DFT results

We ran optB88-vdW//rev-vdW-DF2 on an adlayer of chd on Ir(211) (1.82 nm² cell, chd: 1,3-cyclohexadiene) (remark: not checked against measurements) and found that its average E$_{ads}$ at 0.5 adsorbates/nm², negative for exothermic adsorption is -3.33 eV, its average E$_{ads}$ at 1.1 adsorbates/nm², negative for exothermic adsorption is -3.30 eV, its average E$_{ads}$ at 1.6 adsorbates/nm², negative for exothermic adsorption is -3.23 eV, its average E$_{ads}$ at 2.2 adsorbates/nm², negative for exothermic adsorption is -3.19 eV, its average E$_{ads}$ at 2.7 adsorbates/nm², negative for exothermic adsorption is -2.53 eV and its average E$_{ads}$ at 3.3 adsorbates/nm², negative for exothermic adsorption is -2.01 eV.
When an In atom (bonded to 6 O; to 7 O without the defect; 2.66 Å from the defect) at an O vacancy (charge +2; the missing O was bonded to 2 In, 1 Ga and 1 Zn; nearest metals Zn at 2.1 Å, In at 2.4 Å, Ga at 2.5 Å, In at 2.7 Å and Zn at 3.3 Å) in amorphous indium gallium zinc oxide with an atomic ratio of In:Ga:Zn = 3:1:1 is calculated with HSE06 on r2SCAN geometries (remark: such values missed their lab check, which had only other elements; a learned potential made the glass; includes a lasting rearrangement of the glass), the nuclear quadrupole interaction constant C_Q(¹¹⁵In) is -398 MHz.
When a C atom (bonded to H, 2 C and Pt; one of 3 alike) of intact adsorbed Pt(MeCp)Me3 on bare α-Al2O3(0001) (coverage 0.73 per nm²) is calculated with r2SCAN ΔSCF on r2SCAN+rVV10 geometries (remark: not checked against measurements), the core-level C 1s binding-energy shift (relative to C bonded to H, 2 C and Pt in gaseous Pt(MeCp)Me3, 1.41, 1.43 and 2.33 Å from its heavy neighbours) is -0.05 eV, the initial-state part of the C 1s shift (relative to C bonded to H, 2 C and Pt in gaseous Pt(MeCp)Me3, 1.41, 1.43 and 2.33 Å from its heavy neighbours) is 0.73 eV and the final-state (screening) part of the C 1s shift (relative to C bonded to H, 2 C and Pt in gaseous Pt(MeCp)Me3, 1.41, 1.43 and 2.33 Å from its heavy neighbours) is -0.78 eV.
We ran rev-vdW-DF2 on the reaction CH3CCH* → CH2CCH* + H* on Ru/Si-terminated CsCl-type RuSi(110) (remark: not checked against measurements) and found that its reaction energy with each species adsorbed separately is 0.42 eV.
When the (Bi$_{Si}$–N$_{i}$) defect complex in diamond cubic elemental silicon [#227] (charge 0, Cs symmetry, local vibrational mode: the 3rd highest of 3, mostly of atoms other than the defect's N) is calculated with DFT-r2SCAN, the harmonic wavenumber ν̃ is 582 cm^-1, the harmonic mode frequency ω (64-site supercell, Brillouin zone sampled at one point) is 587 cm^-1 and the harmonic frequency ω with nitrogen-15 substituted for the defect's nitrogen-14 atom is 581 cm^-1.
We ran rev-vdW-DF2//r2SCAN+rVV10 on the reaction [C4H9S]* + TiCl4 → Cl* + [C4H9S]TiCl3 at a full inhibitor layer of butanethiol (bound by BuSH → C4H9S* + ½ H2; 5.7 per nm²) on bare ruthenium(0001) (surface cell area 1.57 nm²) (remark: not checked against measurements; from a constrained structure, not a true saddle; the top may be a constrained point on the way into the layer) and found that its transition-state energy relative to the separated reactants is 2.18 eV.
We ran DFT-PBEsol on polar orthorhombic (Pca21) Hf0.5Zr0.5O2 ((111) film at -2% biaxial strain, one quasi-random Hf16Zr16O64 cell, single domain, axis 1 the long one and 3 along the polarization as counted from fluorite) (remark: not checked against measurements) and found that its out-of-plane d$_{33}$,f of a substrate-clamped film is -3.06 pm/V.
We ran harmonic transition-state theory on rev-vdW-DF2 on CH$_2$C(O)CHC(CH)O* → CH$_2$C(O)CHC(C)O* + H* on Mo(321) (remark: this method missed its lab check on barriers) and found that its log10 of the forward rate constant in s⁻¹ at 200 °C is 10.9, its log10 of the forward rate constant in s⁻¹ at 300 °C is 11.3, its log10 of the forward rate constant in s⁻¹ at 400 °C is 11.6 and its log10 of the reverse reaction rate per site in s⁻¹ at unit coverages and 300 °C is 5.2.
We ran DFT-HSE06 on Ga on Hf's site in 1T-HfS2 [P-3m1] (with the pure elements as reservoirs) (remark: a hybrid suits this metal reservoir poorly; not checked against measurements) and found that its formation energy with the Fermi level at midgap is 4.43 eV, its thermodynamically stable charge state at E$_F$ = E$_{VBM}$ + E$_g$/2 is -1 e, its E$_f$(q = +1, E$_F$ = E$_{VBM}$) is 4.86 eV and its E$_f$(q = -1, E$_F$ = E$_{VBM}$) is 5.34 eV.
When cleavage of the RhF$_2$–Cl bond in gas-phase RhF$_2$Cl is calculated with CCSD(T)//ωB97X-D3(BJ) (remark: not checked against measurements), the bond dissociation energy at 0 K is 1.98 eV.
When the (Sn$_{Ga}$–Va$_{N}$) defect complex in wurtzite gallium mononitride (charge 0, atom: Sn with 3 N at 2.11 to 2.17 Å, part of the defect) is calculated with r2SCAN ΔSCF (remark: such values missed their lab check, which had only other elements), the Sn 3d core-level shift with respect to Sn_Ga in the +1 charge state is -1.26 eV, the initial-state Sn 3d binding-energy shift with respect to the Sn_Ga defect with charge +1 is -0.88 eV and the final-state screening term in ΔE$_B$(Sn 3d) relative to Sn_Ga(q = +1) is -0.38 eV.
When As on Si's site in β-Si3N4 [P63/m] (charge 0, spin 1/2, about Cs symmetry, nucleus: N with 2 Si at 1.75 Å and 1 As at 1.85 Å, 1.85 Å from the atom with the most spin) is calculated with DFT-HSE06 (remark: this charge is never the stable one), the ¹⁴N A-tensor eigenvalue of smallest magnitude is 6.63 MHz, the intermediate-magnitude principal value of the ¹⁴N hyperfine tensor is 6.89 MHz, the A(¹⁴N) principal value (largest in magnitude) is 11.4 MHz and the core contribution to A$_{iso}$(¹⁴N) is -1.02 MHz.
We ran transition-state theory with Eckart tunneling on PBE0-D3(BJ)//ωB97X-D3(BJ) on the vapor-phase ligand metathesis of TaBr$_5$ with SiH$_2$Cl$_2$ giving TaBr$_4$Cl and SiH$_2$BrCl (remark: not checked against measurements) and found that its log10(k$_∞$/cm³ molecule⁻¹ s⁻¹) at 100 °C is -23.7, its log10(k$_∞$/cm³ molecule⁻¹ s⁻¹) at 200 °C is -21.9, its log10(k$_∞$/cm³ molecule⁻¹ s⁻¹) at 300 °C is -20.7 and its log10(k$_∞$/cm³ molecule⁻¹ s⁻¹) at 400 °C is -19.8.
We ran DFT-r2SCAN on scandium on a titanium site at a coherent twin boundary on (111) passing through the cation plane in titanium(III) nitride [#225] and found that its QTAIM charge of Sc in the site adjacent to the fault plane is 1.70 e, its nearest-neighbour distance of Sc at the site closest to the fault plane is 2.204 Å, its Bader charge on Sc in the bulk-like region far from the fault is 1.78 e, its shortest bond length of Sc in the bulk-like region away from the fault is 2.159 Å and its relaxation volume at a bulk-like site far from the fault plane is 3.1 Å³.
We ran r2SCAN+rVV10 on wurtzite AlN containing 16.7 at.% boron relative to total cations ((0001) film, -3% biaxial strain, one Al$_{40}$B$_8$N$_{48}$ SQS, single-domain) (remark: not checked against measurements; linear only in small strains) and found that its piezoelectric tensor component e$_{31}$ is -0.80 C/m², its piezoelectric tensor component e$_{15}$ is -0.48 C/m² and its thin-film piezoelectric stress constant e31,f (clamped) is -0.68 C/m².
When the reaction Hf(OtBu)4 → Hf(OtBu)3* + OtBu* (Hf(OtBu)4 = tetrakis(tert-butoxo)hafnium) on amorphous HfO$_2$ film surface with an areal OH density of 6.7/nm² (surface cell area 2.39 nm²) is calculated with ωB97M-V//r2SCAN+rVV10 (remark: r2SCAN+rVV10 missed its lab check on barriers; a higher saddle may lie on the way; an approximate top, which may be no true saddle; one patch of a glass that a learned potential made), the activation barrier relative to the adsorbed state is 0.92 eV and the transition-state energy relative to the separated reactants is -1.79 eV.
When the point defect Ga$_{Ti}$ in rutile titanium(IV) oxide (charge +1, spin 1, about Cs symmetry, nucleus: Ti with 6 O at 1.84 to 2.13 Å, 2.13 Å from the atom with the most spin, mean of 2 alike) is calculated with PBEsol on HSE06 geometries, the ⁴⁷Ti isotropic hyperfine coupling constant is 1.08 MHz, the ⁴⁷Ti anisotropic hyperfine coupling b (A∥ = a + 2b) is -0.08 MHz, the ⁴⁷Ti QCC is -9.09 MHz and the Voronoi spin population of the atom is -0.022 electrons.
When SiHCl$_3$ adsorbed on the Si-terminated TaSi$_2$(10-12) surface is calculated with optB88-vdW//rev-vdW-DF2 (remark: the same calculation in rev-vdW-DF2 missed its lab check on binding energies; some starts fell apart, so it may be short-lived), the harmonic ΔG$_{ads}$ at 200 °C, 10 Pa is 0.68 eV, the harmonic ΔG$_{ads}$ at 300 °C, 10 Pa is 0.91 eV and the harmonic ΔG$_{ads}$ at 400 °C, 10 Pa is 1.14 eV.
When one impact of a neutral 14.3 eV Xe atom on bare Pt(111) slab (incident angle 45° (0° = normal), undeflected path 0.94 Å from one Pt and 1.90 Å from a second, both in the top layer, sample at 0 K, depths referenced to the topmost host atom, negative outward) is calculated with r2SCAN molecular dynamics (remark: one trajectory, not a mean), the total kinetic energy of the slab atoms after 90.4 fs is 1.10 eV, the total kinetic energy of the slab atoms after 101.5 fs is 2.50 eV, the total kinetic energy of the slab atoms after 130.6 fs is 3.61 eV, the total kinetic energy of the slab atoms after 170.1 fs is 3.42 eV, the total kinetic energy of the slab atoms after 228.3 fs is 1.87 eV and the total kinetic energy of the slab atoms after 267.2 fs is 1.84 eV.
When an O atom (bonded to 2 In and 1 Ga; 2.58 Å from the defect) at interstitial H (charge -1; as a hydroxyl; nearest metals Ga at 2.3 Å, In at 2.6 Å, Zn at 3.0 Å, Ga at 3.1 Å and In at 3.1 Å) in low-density a-InGaZnO$_4$ model with ρ = 4.75 g·cm⁻³ is calculated with HSE06 on r2SCAN geometries (remark: such values missed their lab check; a learned potential made the glass; metals trap two of the electrons, and in HSE06 such forms are almost never as stable as charge +1), the C_Q(¹⁷O) is 5.44 MHz.
We ran rev-vdW-DF2 on atomic C adsorbed on Si-terminated NiSi2(111) (remark: this method missed its lab check) and found that its formation energy referenced to gas-phase CH$_4$ and H$_2$ is 3.18 eV.
When the substitutional Si-P pair (both on Cu sites) in copper [#225] (108-site supercell, pair separation 3.70 Å, lattice-site separation 3.57 Å, 4 common host neighbors) is calculated with DFT-r2SCAN, the relaxation volume change ΔV$_{rel}$ on pairing is 0.0 Å³, the maximum host-atom displacement is 0.03 Å, the net Bader charge of silicon is 0.09 e, the nearest Si–Cu separation is 2.50 Å, the displacement of Si from the ideal lattice site is 0.05 Å and the net Bader charge of phosphorus is -0.57 e.
We ran DFT (LDA) on planar-constrained hexagonal h-Ga$_{0.75}$Sc$_{0.25}$N with 25% of the cations replaced by Al (cell and ions relaxed to zero stress, single Ga$_{24}$Sc$_{12}$Al$_{12}$N$_{48}$ SQS cell) (remark: the same calculation in HSE06 missed its lab check) and found that its calculated energy gap (counting any defect levels) is 2.12 eV.
When a two-atom system of uncharged Be and K in free space (lowest-energy state found, classical scattering from the repulsive branch, K incident on Be at rest, as a function of laboratory energy) is calculated with scalar-relativistic r2SCAN (remark: not checked against measurements), the nuclear stopping power per unit atomic number density at 534 eV is 325 eV Å², the nuclear stopping power per unit atomic number density at 1602 eV is 447 eV Å², the nuclear stopping power per unit atomic number density at 5338 eV is 566 eV Å² and the nuclear stopping power per unit atomic number density at 16015 eV is 599 eV Å².
We ran B2GP-PLYP-D3(BJ)//ωB97X-D3(BJ) on the gas-phase ion-pair formation e⁻ + HfF4(py) → HfF4⁻ + pyridine⁺ + e⁻ (py: pyridine) (remark: not checked against measurements) and found that its thermodynamic threshold (T = 0 K) is 9.93 eV.
We ran HSE06 ΔSCF on r2SCAN+rVV10 geometries on a surface F atom (bonded to 3 Y; level with the surface's top heavy atom) of fluorinated (111) surface of cubic bixbyite Y$_2$O$_3$ with 3.1 bridging F atoms per nm² (remark: its lab check passed, but had no case like this) and found that its E$_B$(F 1s) (E$_{vac}$ = 0, calibrated to one experimental line) is 688.96 eV.
When the gas-phase reaction Ti(OMe)3(OEt) → TiH(OMe)3 + MeCHO is calculated with transition-state theory on PBE0-D3(BJ) (remark: not checked against measurements; the saddle lies below the separated products), the log10 of the high-pressure-limit unimolecular rate constant k∞ in s⁻¹ at 200 °C is -10.6, the log10 of the high-pressure-limit unimolecular rate constant k∞ in s⁻¹ at 300 °C is -6.4 and the log10 of the high-pressure-limit unimolecular rate constant k∞ in s⁻¹ at 400 °C is -3.3.
When the aqueous [Zn(NH$_2$OH)$_2$(H$_2$O)$_4$]²⁺ ion (octahedral, singlet, ligand bound by 1 O on N and 1 amine N, protonated at O on N and amine N; ligand, in any protonation state: hydroxylamine) is calculated with B3LYP-D4/C-PCM with 12 explicit outer waters, the mean bond length from Zn to the ligand's O on N is 2.100 Å, the average bond distance between Zn and the amine N of the ligand is 2.193 Å, the mean Zn–O(aqua) distance is 2.153 Å, the n$_{HB}$ donated to outer-shell waters is 10 and the n$_{HB}$ accepted from outer-shell waters is 5.
We ran HISS on a defect complex of an O vacancy and 2 N substituted for 2 adjoining O in the vicinity of the a-SiO$_2$–a-InGaZnO$_4$ interface (structural model 2) (at a depth of 0.5 Å in amorphous InGaZnO$_4$ from interface 2) (remark: one site in one model; the defect moves or rebonds away from this site; includes a wider rearrangement of the stack; an unsure charge correction; the same calculation in HSE06 missed its lab check) and found that its ε(+4/+2) − E$_{VBM}$, a-InGaZnO$_4$ is 2.26 eV and its ε(+2/0) − E$_{VBM}$, a-InGaZnO$_4$ is 2.49 eV.
We ran r2SCAN+rVV10 on the etch step (*O)2SiF2 + HCl(g) → (*O)SiClF2 + *OH (HCl breaking the Si-O back bond) on F-covered SiO$_2$(0001) (α-quartz, 9.7 F/nm²) (cell area 1.44 nm²) (remark: this method missed its lab check on barriers) and found that its E$_a$ (from the adsorbed state) is 1.43 eV, its transition-state energy relative to the separated reactants is 1.22 eV, its reverse activation barrier is 0.67 eV and its overall forward barrier (maximum energy rise between any two states in reaction order) is 1.43 eV.
When F on O's site (1.9 Å into the amorphous HfO2 from the electrode's outer plane; nearest its centre are F at 0.0 Å, Ti at 1.9 Å and Hf at 2.6 Å) in a stack of amorphous HfO$_2$ film with TiN(001) top and bottom electrodes and 5.2 × 10¹⁴ cm⁻² of extra oxygen is calculated with PBEsol on r2SCAN geometries (remark: atoms' shifts narrowly missed their lab check; one small model of the interface; the stack has a lower, rebuilt form), the initial-state O 1s binding energy shift due to the defect, for a single atom 3.0 Å from the defect centre is 0.02 eV, the initial-state N 1s binding energy shift due to the defect, for a single atom 3.1 Å from the defect centre is 0.12 eV, the defect-induced ΔE$_B$(O 1s) (initial state, averaged over 3 atoms 3.2 Å from the defect center) is 0.04 eV, the initial-state O 1s binding energy shift due to the defect, for a single atom 3.3 Å from the defect centre is 0.04 eV, the defect-induced ΔE$_B$(Ti 2p) (initial state, averaged over 2 atoms 3.3 Å from the defect center) is 0.09 eV and the initial-state Hf 4f binding energy shift due to the defect, for a single atom 3.3 Å from the defect centre is 0.05 eV.
We ran PBE0-D3(BJ)/SMD//B3LYP-D4 with no outer waters and a literature proton hydration energy on the aqueous equilibrium [ZrF2(OH)2(H2O)2] ⇌ [ZrF2(OH)3(H2O)]⁻ + H⁺ (remark: the same calculation in ωB97M-V/SMD missed its lab check; the method's mean absolute error on like measurements is 4.1 log units) and found that its ionisation constant pKa at 25 °C is 9.7.